Computed values

GGA-PBEsol run on Cs3KAg4O4 (Imm2) finished: CsAgO–KAgO mixing energy (I4/mmm endmembers as reference) = 12.79 meV/atom